Calculated properties

crystal & space group & case & functional & remark & result & experiment \\
\hline
(100) Zn₂MgSSe₂ surface & #119 & 7.9 Å thick layer & HSE & - & average nearest-neighbor distance ⟨dNN⟩ 2.388 Å; extent of the slab's atomic coordinates along the surface normal 6.511 Å; shortest nearest-neighbor distance 2.297 Å & - \\
Ti3FeIr2 & P4/mmm & (110) surface, 8.2 Å film & r²SCAN & doubtful & E_surf 2.12 J m-2 & - \\
Zn₃Hg₆TeS₅Se₃ & #1 & intermediate pair & MACE-MPA-0 (machine-learned potential) & - & energy change ΔE on forming the pair from isolated defects -0.042 eV & - \\
(110) intermetallic La₃Zn₂Al surface & #123 & 10.4 Å thick layer & r2SCAN+SOC & - & electronic density of states near the Fermi level (within about 0.2 eV) 0.851 states/eV per atom & - \\
ScVO₄ (scandium orthovanadate) & #13 & (010) face, 5.2 Å thick layer & HSE & - & E_surf 0.02 J m-2 & - \\
Zn₃Hg₂Se₂STe₂ & #8 & - & HSE & - & V/N 27.0 Å³/atom & - \\
Cs3BiTe3 & R3m & - & r2SCAN+rVV10 & - & electron effective mass 0.51 m_0 & - \\
Al₃In₄P₄As₃ & #8 & Ge substituting for P (site 3 of 4), on 1 of 12 sublattice sites & GGA-PBEsol & - & substitution energy E_sub 1.65 eV & - \\
FeSb₂ (iron diantimonide) & #58 & (001) face, 4.7 Å thick layer & r²SCAN & doubtful: it includes the strain energy of another functional's geometry & E_surf 0.73 J m-2 & - \\
(110) intermetallic Ta₄WMo₅ surface & #123 & 9.0 Å thick layer & r²SCAN & - & average nearest-neighbor distance ⟨dNN⟩ 2.707 Å; extent of the slab's atomic coordinates along the surface normal 6.797 Å; shortest nearest-neighbor distance 2.615 Å & - \\
ZnCd₄S₄Te & #119 & - & r2SCAN+SOC & doubtful: it includes the strain energy of another functional's geometry & E_form -0.76 eV/atom & - \\
lanthanum silver aluminum germanide (LaAgAl₄Ge₂) & #166 & (101̄0) face, 3.7 Å thick layer & HISS & - & computed E_gap 0.00 eV & - \\
(101) intermetallic Sc₃Co₂Zn surface & #123 & 11.8 Å thick layer & vdW-DF & doubtful: it includes the strain energy of another functional's geometry & E_surf 1.93 J m-2 & - \\
alpha-cristobalite silicon(IV) oxide & #92 & - & HISS & - & computed widest band gap in the vicinity of the Fermi level 8.387 eV; computed HOMO-LUMO energy gap ΔEHL 8.387 eV & SiO2 (amorphous, fused silica): band gap 9.0 eV (298 K) \\
β-Mn-type Al₂Mo₃C & - & Zr substituting for Mo, on 1 of 12 sublattice sites & r²SCAN & - & lattice parameter along the a axis 6.901 Å; average bond length at the dopant site (2 nearest neighbors) 2.329 Å; volumetric strain based on volume per atom 2.121 % & - \\
RbK2P & Fm-3m & (110) surface, 11.2 Å film & HSE & - & computed E_gap 0.71 eV & - \\
(100) VCs₂OF₅ surface & #107 & 12.4 Å thick layer & AM05 & - & CBM depth below vacuum 4.53 eV & - \\
MnGeCl₄ & #12 & neutral vacant Mn site, 36-atom host supercell & DD-r2SCANH & - & computed widest band gap in the vicinity of the Fermi level 2.329 eV; computed HOMO-LUMO energy gap ΔEHL 1.928 eV; net spin magnetic moment per cell 23 μ_B; largest local magnetic moment (spin contribution) 4.606 μ_B & - \\
intermetallic Mo₃Al₈ & #12 & Mn substituting for Mo (12-fold site), on 1 of 9 sublattice sites & HSE & - & electronic density of states near the Fermi level (within about 0.4 eV) 0.137 states/eV per atom; spin polarization near the Fermi level -20.68 %; net spin magnetic moment per cell 2.884 μ_B; largest local magnetic moment (spin contribution) 3.431 μ_B & - \\
rhombohedral AlBiO₃ & - & Sc substituting for Bi, on 1 of 8 sublattice sites & HSE & - & computed widest band gap in the vicinity of the Fermi level 4.360 eV; computed HOMO-LUMO energy gap ΔEHL 4.360 eV & - \\
Sn2PtS6 & C2/m & - & SevenNet-0+D3(BJ) (machine-learned potential) & - & lowest zone-centre optic mode frequency (negative when imaginary) 56.35 1/cm & - \\
rubidium potassium technetium oxide (Rb₂KTcO₄) & #82 & (100) face, 6.3 Å thick layer & SCAN+rVV10 & - & CBM depth below vacuum 1.90 eV & - \\
VMoSi & P-62m & (10-10) surface, 17.2 Å film & GGA-PBEsol & - & electronic density of states near the Fermi level (within about 0.2 eV) 0.674 states/eV per atom & - \\
intermetallic MnFe₈Pt₂Pd & #6 & neutral interstitial N atom, 24-atom host supercell & GGA-PBEsol & not the ground state & largest host-atom relaxation distance 0.136 Å & - \\